L12 PdCu3 (Pm-3m), Lu-for-Pd substitution (LuPd), 1 out of 8 by HSE → average DOS within approximately ±0.4 eV of the Fermi level 0.245 states/eV per atom
V3Ga2N (P4_132), B-for-N substitution (B_{N}), 1 out of 4 by DFT-LDA → average DOS within approximately ±0.4 eV of the Fermi level 0.611 states/eV per atom
WRu3Si2 (P4/mmm), Ge-for-Si substitution (GeSi), 25% Ge-doped by EV93 → average DOS within approximately ±0.4 eV of the Fermi level 0.442 states/eV per atom
In7As2Sb5 (C2/m), neutral Sb-on-As antisite, 42-atom cell by GGA-PBEsol → average DOS within approximately ±0.4 eV of the Fermi level 0.544 states/eV per atom